First-principles data

formula, space group, theory, average of the 6 shortest interatomic distances from the Y site [Å]
monoclinic Sc4InYN6, "C2/m, #12", DFT-r2SCAN, 2.351
monoclinic Sc2In2YN5, "C2/m, #12", DFT-r2SCAN, 2.369
monoclinic ScInY2N4, "C2/m, #12", DFT-r2SCAN, 2.394
monoclinic K2YInO4, "P2/m, #10", DFT-r2SCAN, 2.287